Formula & Symmetry & Case & Method & Result \\
\hline
La3InB & Pm-3m & on the lattice of La3InC & PBE & average nearest-neighbor distance 2.839 Å; avg. NN distance at the B site (6 neighbors) 2.622 Å \\
tetragonal W2TiGeSi5 & I4mm, No. 107 & +3% biaxial strain in the (001) plane, other dimensions held & PBEsol & average nearest-neighbor distance 2.637 Å; minimum first-shell distance around Si 2.603 Å; longest Si–X distance (X = first-shell neighbor) 2.812 Å \\